Calculated properties

Within mBEEF, Cs2TlBr3 (space group Immm) is found to have a calculated band-gap energy of 4.30 eV. Hf3Co2Cu3 (space group P-62m) was studied in HSE06 hybrid DFT, where its calculated band-gap energy equals 0.00 eV. Within DFT-LDA, In3AlN3Sb (space group P3m1) is found to have a calculated band-gap energy of 0.00 eV. Within HSE06+D3(BJ), Ti2S2TeSe (space group Pmc21) is found to have a calculated band-gap energy of 0.00 eV.